DFT results

Calculations on the S-doped Σ3 (111)[1-10] coherent twin grain boundary of fcc Ir (substituted for Ir, areal solute concentration 3.12 atoms/nm²) with r2SCAN yield a shortest S-Ir distance of 2.30 Å, a Bader charge of the S solute of -0.19 e and an expansion normal to the boundary, relative to the clean one of 0.05 Å.